Computed values

amorphous InGaZnO4 quenched at 3 K/ps, In atom (bonded to 5 O at 2.08 to 2.28 Å), quenched structure 8, no defects by LAK on r2SCAN geometries (remark: such values missed their lab check, which had only other elements; a learned potential made the glass) -> quadrupole coupling C_Q of ¹¹⁵In -140 MHz
amorphous In-Ga-Zn oxide (In:Ga:Zn = 3:1:2), In atom (bonded to 5 O at 2.04 to 2.23 Å), defect-free, quenched sample 7 by HSE06 on r2SCAN geometries (remark: such values missed their lab check, which had only other elements; a learned potential made the glass) -> quadrupole coupling C_Q of ¹¹⁵In 262 MHz
amorphous In-Ga-Zn-O (In:Ga:Zn = 4:1:1), In atom (bonded to 5 O and 1 H; to 5 O without the defect; 2.09 Å from the defect) at interstitial H (charge -1; as H on metal; nearest metals In at 1.9 Å, In at 2.1 Å, In at 2.9 Å, In at 3.0 Å and Zn at 3.4 Å) by HSE06 on r2SCAN geometries (remark: such values missed their lab check, which had only other elements; a learned potential made the glass; usually not the lowest form at this charge; the sign means little, as η is near 1) -> quadrupole coupling C_Q of ¹¹⁵In -266 MHz